Compound & Symmetry & System & Functional & Remark & Result \\
\hline
reaction of adsorbed NH$_{3}$ with adsorbed O to form adsorbed NH$_{2}$ and OH on the N-terminated (10$\bar{1}$1) surface of ε-TaN & - & - & optB88-vdW//rev-vdW-DF2 & not checked against measurements & reaction energy at infinite separation of the adsorbed species -0.11 eV \\
dipolar dissociation (DD) channel e⁻ + GeClI → I⁻ + [GeCl]⁺ + e⁻ (gas phase) & - & - & B2GP-PLYP-D3(BJ)//ωB97X-D3(BJ) & not checked against measurements & thermochemical threshold E$_{th}$(0 K) 7.22 eV \\
gas-phase fragmentation of the rearranged CHFBrI⁺ cation to Br⁺ and neutral CHFI & - & - & ωB97M-V//ωB97X-D3(BJ) & not checked against measurements & ΔE of dissociation at 0 K 4.74 eV \\
SrPt$_{2}$Cd$_{4}$ & P4$_{2}$/mnm & r2SCAN-relaxed structure & DFT-HSE06 & - & Sharvin conductance per unit area through the (001) plane 0.542 ×10¹⁵ S/m²; Sharvin conductance per unit area through the (100) plane 0.430 ×10¹⁵ S/m²; Sharvin conductance per unit area through the (110) plane 0.456 ×10¹⁵ S/m²; Sharvin conductance per unit area through the (101) plane 0.561 ×10¹⁵ S/m²; Sharvin conductance per unit area through the (111) plane 0.558 ×10¹⁵ S/m² \\
SiCl$_{2}$F_ads → SiClF_ads + Cl_ads on silicon-terminated TiSi$_{2}$(111) with the C54 structure & - & - & r²SCAN+rVV10//rev-vdW-DF2 & the same calculation in rev-vdW-DF2 missed its lab check; the saddle has no imaginary mode on a rigid slab & energy barrier for the surface reaction from the adsorbed initial state 0.22 eV \\
vacuum-separated ZrO$_{2}$ (110) slab containing 8 cation planes and constructed from the non-centrosymmetric orthorhombic structure (space group Pca2_1) & - & polar axis ∥ c, 1 O_ads (peroxide)/37 Å² on each face & HSE06 on r²SCAN+rVV10 geometries & not checked against measurements; the k-mesh can miss a band edge & EA (bulk band edge, mean of both faces) 1.83 eV \\
hydroxylated α-cristobalite SiO$_{2}$(101) (single silanols, 4.9 OH/nm²) & - & Hf atom (in a molecule with no bond to the surface; bonded to 3 N and 5 C) of intact adsorbed HfCp(NMe2)3, surface coverage 0.61 nm⁻² & r²SCAN+rVV10 & - & d$_{min}$(Hf–N) 2.02 Å; longest Hf–N bond length 2.13 Å; d$_{min}$(Hf–C) 2.50 Å; longest Hf–C bond length 2.56 Å; vertical position with respect to the top non-H surface atom prior to adsorption 3.1 Å \\
amorphous InGaZnO$_{4}$ quenched at 270 K/ps & - & Zn atom (bonded to 5 O; 3.03 Å from the defect) at interstitial H (charge +1; as a hydroxyl; nearest metals Ga at 2.3 Å, Ga at 2.7 Å, Zn at 2.7 Å, In at 2.8 Å and Zn at 3.0 Å) & LAK on r²SCAN geometries & such values missed their lab check; a learned potential made the glass & ⁶⁷Zn quadrupolar coupling constant C_Q 22.0 MHz \\
amorphous InGaZnO_x (In/Ga/Zn molar ratio 1/3/6) & - & Zn atom (neighbours O at 1.95, 1.97, 2.03 and 2.12 Å; H at 2.11 Å; nearest metal Zn at 2.91 Å; 2.11 Å from the defect) at interstitial H (charge 0; as H on metal; nearest metals Zn at 1.8 Å, Zn at 1.8 Å, Zn at 2.1 Å, Zn at 2.4 Å and Ga at 3.0 Å) & DFT-r2SCAN & a learned potential made the glass; the structure isn't a minimum in HSE06; the isotropic part lacks core polarization; this form is never the stable one in HSE06 & isotropic value of the ⁶⁷Zn hyperfine A tensor -9.8 MHz; smallest-magnitude principal component of the zinc-67 hyperfine interaction -6.8 MHz; intermediate-magnitude principal component of the zinc-67 hyperfine interaction -10.2 MHz; largest-magnitude principal value of the ⁶⁷Zn hyperfine tensor -12.3 MHz \\
*CH$_{2}$CHCHO → *CHCHCHO + *H over Cu(111) & - & - & harmonic transition-state theory on r²SCAN+rVV10//rev-vdW-DF2 & the same calculation in rev-vdW-DF2 missed its lab check on barriers & decadic logarithm of the forward rate coefficient in s⁻¹ at 200 °C 0.8; decadic logarithm of the forward rate coefficient in s⁻¹ at 300 °C 3.0; decadic logarithm of the forward rate coefficient in s⁻¹ at 400 °C 4.6; log10 k$_{b}$ (s⁻¹ per site, unit coverages) at 300 °C 6.4; log10 of the reaction probability per gas-surface collision at 300 °C -3.7 \\
a-InZnO (In:Zn = 1:3) & - & O atom (bonded to 1 In and 3 Zn; 3.73 Å from the defect) at an O vacancy holding two H (charge 0; as two H on metals; the missing O was bonded to 3 In and 1 Zn; nearest metals In at 2.1 Å, Zn at 2.1 Å, In at 2.2 Å, In at 2.6 Å and Zn at 2.9 Å) & DFT-r2SCAN & not checked against measurements; a learned potential made the glass; with the core hole its sign may differ & initial-state O 1s core-level shift (CLS) from the mean O binding energy in the defect-free film 0.49 eV; initial-state contribution to the O 1s binding energy shift, referenced to the same atom with no defect present 0.07 eV \\
Ni$_{2}$Al$_{3}$ & P$\bar{3}$m1 & Ni-rich by 0.2 at.% & RPBE + transition-state theory with r²SCAN vibrations & the same calculation in r2SCAN missed its lab check on diffusion in compounds; leaves out a mechanism that could be faster; a lower path may exist & activation energy for net-transport (non-tracer) diffusion of Ni along the c axis at 300 °C 3.61 eV; log₁₀(D$_{c}$ / cm² s⁻¹) for net Ni transport at 100 °C (non-tracer) -46.8; log₁₀(D$_{c}$ / cm² s⁻¹) for net Ni transport at 300 °C (non-tracer) -29.8; log₁₀(D$_{c}$ / cm² s⁻¹) for net Ni transport at 400 °C (non-tracer) -25.1 \\
short-circuited TiN(111)/wz-Al$_{0.67}$Sc$_{0.33}$N(0001)/TiN(111) heterostructure with each electrode terminated by its Ti plane & - & 8 cation planes thick, ordered alloy with zigzag chains of the rarer cation, rock-salt TiN strained to fit the film, abrupt single-domain model, with 2/3 N added for each outermost cation at its top interface, polarized toward the top interface, at the interface that the polarization points away from & r²SCAN+rVV10 & not checked against measurements; the electrode is strained by up to 5.6% & N(film)–Ti(electrode) contacts per unit interface area 25.3 per nm²; d$_{min}$(N_film–Ti_electrode) 2.22 Å; interatomic distance averaged over N(film)···Ti(electrode) contacts 2.30 Å; Al(film)–Ti(electrode) contacts per unit interface area 14.5 per nm²; d$_{min}$(Al_film–Ti_electrode) 2.63 Å; interatomic distance averaged over Al(film)···Ti(electrode) contacts 2.87 Å \\
electron-attachment-induced CH$_{3}$ loss from gas-phase CH$_{3}$CF$_{2}$CH$_{3}$ giving CH$_{3}$CF$_{2}$⁻ & - & parent molecule: 2,2-difluoropropane & r²SCAN-D4//ωB97X-D3(BJ) & not checked against measurements & thermochemical threshold E$_{th}$(0 K) 3.20 eV \\
polar orthorhombic (Pca21) HfO$_{2}$ with Ba on 3.12% of the cation sites and compensating vacancies on 1.56% of the O sites & - & uniform cation-plane-crossing switching path through Pbcm (oxygen crosses), (001) film, ε$_{biax}$ = +3%, one quasirandom Hf$_{31}$BaO$_{63}$ cell & DFT-PBEsol & not checked against measurements & energy barrier for polarization reversal 169.1 meV per formula unit; energy offset of the reversed-polarization state from the starting state, without dopant migration 0.0 meV per formula unit; ½ΔP on switching, c-axis component 72.6 μC/cm² \\
KCu4Sb2 & R-3m & - & DFT-r2SCAN & - & hexagonal lattice constant a 4.264 Å; hexagonal lattice constant c 27.526 Å \\
ordered Hf$_{0.5}$Zr$_{0.5}$O$_{2}$ & P$\bar{1}$ & C in an interstitial position, chemically ordered alloy & DFT-HSE06 & a lower state may be missing; a charge may not be stable; this method missed its lab check on levels & zero-phonon line energy E$_{ZPL}$ for capture of a hole by the defect with charge +1 3.61 eV; Franck-Condon shift d$_{FC}$ for capture of a hole by a center of charge +1 1.70 eV; mean phonon energy ħω for hole capture at q = +1 84 meV; lower-bound Huang-Rhys factor for capture of a hole by the defect with charge +1 20.3; classical barrier for nonradiative hole capture in charge state +1 0.54 eV; luminescence peak if a centre of charge +1 captures a hole radiatively 1.91 eV \\
Mo$_{2}$N & I4$_{1}$/amd & Si randomly substituted for Mo, c = 6.2/100 per lattice site, or 9% relative to Mo sites only, static ions, directional average & r²SCAN + Kubo-Greenwood on PBEsol geometries & not checked against measurements; the perfect host distorts too; even the perfect host changes shape in PBEsol, so it may not keep this structure; a cell changed shape, which a film might not allow & residual resistivity ρ$_{0}$ 112 μΩ cm; specific residual resistivity of the defects ρ$_{0}$/c 18 μΩ cm per % of sites \\
neutral aqueous hydrolysis of Ge(OGeH$_{3}$)(OH)$_{2}$–OGeH$_{3}$ (a cluster mimicking GeO$_{2}$) at the Ge–O bond & - & neat H₂O, associative path, 3 added explicit H₂O & r²SCAN-D4/SMD//B3LYP-D4 & this method missed its lab check; the change with temperature is unreliable & decadic logarithm of the Eyring–Polanyi rate per bond in s⁻¹ at 80 °C in neat water 4.3; decadic logarithm of the Eyring–Polanyi rate per bond in s⁻¹ at 160 °C in neat water 4.0 \\
ordered InAs$_{0.25}$P$_{0.75}$ & P$\bar{4}$3m & Ta in an interstitial position, chemically ordered alloy & r²SCAN+rVV10 with HSE06 band edges & a lower state may be missing; spin-orbit coupling matters here, and is left out; less sure for a partly filled d or f shell; an unsure finite-size correction; a charge may not be stable & (4+/3+) defect level above the top of the valence band 0.38 eV; (4+/3+) defect level below the bottom of the conduction band 0.76 eV; (3+/2+) defect level above the top of the valence band 0.51 eV; (3+/2+) defect level below the bottom of the conduction band 0.64 eV \\
cyclic CCHCHCHCH adsorbed on the Ru(0001) surface & - & - & RPBE//rev-vdW-DF2 & the same calculation in rev-vdW-DF2 missed its lab check & reaction energy of formation from gaseous CH$_{4}$ and gaseous H$_{2}$ 6.38 eV \\
amorphous InGaZnO_x (In/Ga/Zn molar ratio 3/1/1) & - & Zn atom (bonded to 4 O; 2.54 Å from the defect) at interstitial H (charge -1; as a hydroxyl; nearest metals Zn at 2.5 Å, Ga at 2.5 Å, Zn at 2.5 Å, In at 2.6 Å and In at 2.8 Å) & DFT-r2SCAN & such values missed their lab check; a learned potential made the glass; it may ionize in a larger cell; metals trap two of the electrons, and in HSE06 such forms are almost never as stable as charge +1; includes a lasting rearrangement of the glass & ⁶⁷Zn quadrupolar coupling constant C_Q -22.8 MHz; electric field gradient asymmetry parameter 0.18 \\
beta-SiC & - & complex of N at the C position and a missing C atom, in the energetically most favorable arrangement on its migration route & DFT-PBEsol & a rival form or path lies close; the pair may not be bound; not checked against measurements & relaxation volume for q = +2, E$_{F}$ at the VBM -3.7 Å^3; relaxation volume for q = +2, E$_{F}$ at the CBM -5.0 Å^3 \\
CF$_{2}$ adsorbed on a bare NiAl(110) slab & - & coverage 1.08 per nm², reacted: split into CF (on Al and Ni) and F (on Al), 1 C-F bond opened & rev-vdW-DF2 & the same calculation in r2SCAN+rVV10 missed its lab check; other products may be lower & reactive adsorption energy from the gas (negative if exothermic) -3.30 eV \\